DFT (r2SCAN) gives Hf2Pd2GaBi (space group I-42d) a hole effective mass mh* in the (001) plane of 0.65 mₑ and a c-axis hole effective mass of 0.66 mₑ.
DFT (r2SCAN) predicts that BO2TeY (space group Cmc21, #36) has a c-axis hole effective mass of 0.26 mₑ and an effective hole mass parallel to a of 0.64 mₑ.
r²SCAN+rVV10 predicts that Br2CdCsF (space group P4/mmm, #123) has a hole effective mass mh* in the (001) plane of 0.46 mₑ and a c-axis hole effective mass of 30 mₑ.
r²SCAN+rVV10 gives Cm2Se2S (space group Cmcm, #63) a c-axis hole effective mass of 0.20 mₑ, a hole effective mass along b of 0.95 mₑ and an effective hole mass parallel to a of 1.0 mₑ.
DFT (r2SCAN) predicts that lanthanum vanadate (space group P21/c, #14) has a hole effective mass along b of 3.0 mₑ, an effective mass of holes at 6° to the bc-plane normal of 4.0 mₑ and a m* of holes at 6° from the c-axis of 9.6 mₑ.
DFT (r2SCAN) predicts that the rubidium lead tungsten oxide Rb2PbW3O12 (space group R-3m, #166) has a hole effective mass mh* in the (001) plane of 5.1 mₑ and a c-axis hole effective mass of 1.6 mₑ.
r²SCAN+rVV10 predicts that BiSeTe (space group C2/m, #12) has a m* of holes at 8° from the c-axis of 0.085 mₑ, a hole effective mass along b of 0.43 mₑ and an effective mass of holes at 8° to the bc-plane normal of 0.45 mₑ.
r²SCAN+rVV10 predicts that C13H16S5 (space group P21, #4) has a hole effective mass along b of 5.0 mₑ, a m* of holes at 6° from the c-axis of 8.4 mₑ and an effective mass of holes at 6° to the bc-plane normal of 38 mₑ.
DFT (r2SCAN) gives Au2P7 (space group C2/m) a valence-band hole effective mass at an angle of 9° to a of 0.30 mₑ, a hole effective mass at 9° from the normal to the ab plane of 0.42 mₑ and a hole effective mass along b of 1.0 mₑ.
r²SCAN+U gives Ca8Fe2Mg5O48Si16 (space group C2, #5) a hole effective mass along b of 22 mₑ.
DFT (r2SCAN) gives the yttrium magnesium chromium sulfide Y3Mg2CrS8 (space group R-3m, #166) a hole effective mass mh* in the (001) plane of 1.8 mₑ and a c-axis hole effective mass of 1.3 mₑ.
r²SCAN+rVV10 gives the cesium protactinium sulfide Cs2PaS3 (space group Cmcm, #63) a c-axis hole effective mass of 8.5 mₑ.